Calculated properties

Task: estimate the BLYP result for ZrTeSe (P1) (P1-ordered, unlike-pair fraction 54%) (remark: doubtful: it includes the strain energy of another functional's geometry).
Answer: total energy with respect to the Cm-ordered phase 26.09 meV atom⁻¹

Task: estimate the r²SCAN+rVV10 result for NiAlCl₆ (C2/m).
Answer: magnetic moment per atom 0.12 μB/atom